DFT results

Task: estimate the r2SCAN+rVV10 with HSE06 band edges result for a native arsenic interstitial (Asᵢ) in CaAl2Si2-type BaMg₂As₂ (remark: further charges may be stable).
Answer: PL FWHM (300 K, hole capture, initial charge 0) 0.36 eV

Task: estimate the r2SCAN with HSE06 band edges result for phosphorus incorporated on the chromium sublattice (P(Cr)) in orthorhombic MgCrO₄ (magnesium chromate(VI)) (space group Cmcm) (remark: further charges may be stable).
Answer: number of unpaired electrons in the 0 charge state 1 and number of unpaired electrons in the -1 charge state 0.00

Q: What does DFT-HSE06 give for a vacant oxygen site (Vac(O)) in triclinic Sr₄Hf₃SnO₁₂ (space group P1̄) (Wyck. 2i, x/a = 0.43, y/b = 0.51, z/c = 0.75) (remark: further charges may be stable)?
A: The charge-state transition level (0/2+) referenced to the VBM is 2.99 eV and the charge-state transition level (0/2+) under the CBM is 2.94 eV.

Q: What does r2SCAN with HSE06 band edges give for Li on Cd's site in CdZn2S3 (space group Cc) (in the growth that favours it most)?
A: The defect formation energy with E_F halfway between the VBM and CBM is 0.06 eV.

Task: estimate the r2SCAN with HSE06 band edges result for an interstitial hydrogen atom (Hᵢ) in monoclinic Sr₆Y₂Ga₄O₁₅ (space group C2) (Δμ at the growth limit of lowest defect ΔH_f).
Answer: E_f(q = +1, E_F = E_VBM) -2.44 eV and E_f(q = -1, E_F = E_VBM) 4.94 eV

Task: estimate the r2SCAN with HSE06 band edges result for Br on Se's site in HgBeSe2 (space group I-42d) (in the growth that favours it most).
Answer: E_f(q = +1, E_F = E_VBM) -0.52 eV, E_f(q = 0, E_F = E_VBM) 1.33 eV and E_f(q = -1, E_F = E_VBM) 3.87 eV

Q: What does DFT-r2SCAN give for the (101) surface of LaZn2InAl (space group I-4m2) (ending in Zn over Al and, on the other side, ending in Zn over In)?
A: The average surface energy is 1.27 J/m2 and the mean direction-averaged surface stress (tensile positive) is 1.4 N/m.

Task: estimate the DFT-r2SCAN result for the (1 0 1) facet of tetragonal Ca₂Pt₇AlP₃ (space group I4̄m2) (outermost layer Ca, subsurface Pt, Al, Pt, Ca and P).
Answer: WF 3.21 eV